Si–O bond cleavage in SiF₃-OSiH₃ (a cluster model of SiO₂) by H₂F₃⁻ in aqueous solution, 1 M etchant, 3 more waters treated explicitly, associative channel by ωB97M-V/SMD//B3LYP-D4 (remark: this method missed its lab check) -> electronic energy of the entrance-channel complex relative to the separated-reactant asymptote -39.5 kJ/mol, electronic energy of the first transition state (Si-F bond formation) relative to the separated reactants -41.8 kJ/mol, E_el(INT1, adduct) − E_el(separated reactants) -89.0 kJ/mol, electronic energy of the second transition state relative to the separated reactants (Si-F forms and 3 H transfers) -70.2 kJ/mol, relative electronic energy of the second intermediate (adduct, separated reactants set to zero) -113.9 kJ/mol, ΔE(TS3, H transfer) relative to isolated reactants -114.7 kJ/mol
surface reaction (CH₃)₃CN(ad) → CH₃C(CH₂)(CH₃)N(ad) + H(ad) on the Si termination of tetragonal MoSi₂(112) in the presence of preadsorbed Si (16.9 atoms per nm²), 1.24 nm² surface supercell by optB88-vdW//rev-vdW-DF2 (remark: the same calculation in rev-vdW-DF2 missed its lab check on clean surfaces' barriers; the layer has a lower arrangement that the search missed; the surface itself rearranges; counts from the reactant's rearranged layer) -> transition-state energy relative to that on the clean surface, both referenced to the gas phase -0.30 eV
amorphous Ta₂O₅ surface bearing 4.7 OH groups per nm², reaction O-H* + MoOCl4 → O-MoOCl3* + HCl, 1.27 nm² surface unit cell by r2SCAN+rVV10 (remark: this method missed its lab check on barriers; a lower path may exist; a proton moves first, over the path's highest saddle; one patch of a glass that a learned potential made; other bonds change too; the slab has a lower form) -> transition-state energy (relative to the separated reactants, after a proton's move) -1.42 eV
initially clean asymmetric-dimer Si(100)-p(2×2) with HF added to a coverage of 0.8 × 10¹⁴ cm⁻², recoil ejection of H from the surface, 1.18 nm² slab at 0 K, H launched at 3.666 eV along the outward normal from 0.07 Å below the top atom, 1 bond to substrate Si, single run by r2SCAN molecular dynamics -> atomic-sphere-projected spin magnetic moment of the hydrogen at 2.15 fs into the trajectory 0.00 μ_B, atomic-sphere-projected spin magnetic moment of the hydrogen at 4.98 fs into the trajectory 0.00 μ_B, atomic-sphere-projected spin magnetic moment of the hydrogen at 9.26 fs into the trajectory 0.32 μ_B, atomic-sphere-projected spin magnetic moment of the hydrogen at 15.41 fs into the trajectory 0.36 μ_B
In-doped Si₃Ge (P-4m2, 2.08% of Si sites substituted, 7.5×10²⁰ cm⁻³), ordered alloy, periodic array of neutral dopants, site beside 2 Si and 2 Ge, at the undoped r2SCAN lattice, site symmetry mm2, no spin-orbit coupling by TASK on r2SCAN geometries (remark: not checked against measurements; another form is close in energy, and other methods may prefer it) -> number of mobile holes per impurity atom 1
intermediate in the aqueous cleavage of the Si-O bond of Si(OH)2F-OSi(OH)3 (a cluster model of SiO2) by water (helped by ethylenediamine), 3 further explicit waters, etchant at 1 mol/L, associative path; at this point: adduct by B3LYP-D4/C-PCM -> Si-O bond distance (bond to the leaving group) 1.726 Å
SiF₂CH₃(ads) → CH₃(ads) + SiF₂(ads) on Mo₅Si₃(110) with Si termination by rev-vdW-DF2 (remark: this method missed its lab check) -> activation energy from the adsorbed reactant 1.10 eV
amorphous In-Ga-Zn oxide (In:Ga:Zn = 1:1:2), O atom (bonded to 1 In, 2 Ga and 1 Zn at 1.88 to 2.32 Å), defect-free, quenched sample 1 by r2SCAN with semicore states (remark: such values missed their lab check; a learned potential made the glass) -> ¹⁷O NMR quadrupolar coupling parameter C_Q -2.56 MHz
cubic zirconium trialuminide (Al₃Zr) [No. 221], disorder due to antisite defects, long-range order parameter S = 0.74, with 1 fully ordered and 0 fully disordered, static lattice, directionally averaged by r2SCAN + Kubo-Greenwood on PBEsol geometries (remark: not checked against measurements) -> residual (zero-temperature) resistivity 107 micro-ohm cm
methylated amorphous SiO₂ with 2.8 × 10¹⁴ Si-CH₃/cm² and 1.4 × 10¹⁴ OH/cm² (SiOCH model), reaction phenol → OPh* + H* (by O-H scission, opening one of the surface's Si-O bonds), 1.45 nm² surface unit cell, gas-phase pressure of 10 Pa by transition-state theory on HSE06-D3(BJ)//r2SCAN+rVV10 (remark: r2SCAN+rVV10 missed its lab check on sticking probabilities; one patch of a glass that a learned potential made; the slab may have a lower form) -> Arrhenius activation energy of the reaction from the adsorbed state at 250 °C 1.09 eV, log k (base 10, k in s⁻¹) for the surface reaction from the adsorbed state at 250 °C 2.1, log10(k_rev/s⁻¹) at 250 °C 2.4, log10 of the forward turnover frequency in s⁻¹ at 250 °C, neglecting the reverse reaction -3.1
clean (001) face of TiSi₂ in the C54 structure, Si atom (bonded to H and 3 C) of intact adsorbed SiHMe3, adsorbate coverage of 0.64 per nm² by r2SCAN ΔSCF on r2SCAN+rVV10 geometries (remark: not checked against measurements; the thin slab distorts; the surface is metastable, as it has a lower form; at best metastable, as a reacted form is lower) -> core-level Si 2p3/2 binding-energy shift (relative to Si bonded to H and 3 C in gaseous SiHMe3, after adding the adsorbate-free surface's work function) -0.90 eV, initial-state part of the Si 2p3/2 shift (relative to Si bonded to H and 3 C in gaseous SiHMe3, after adding the adsorbate-free surface's work function) 1.07 eV, final-state (screening) part of the Si 2p3/2 shift (relative to Si bonded to H and 3 C in gaseous SiHMe3, after adding the adsorbate-free surface's work function) -1.97 eV
ZrO2 [P42/nmc], tetragonal structure, in tension along [001], other stresses relaxed by r²SCAN -> elastic modulus E in the small-strain limit 285 GPa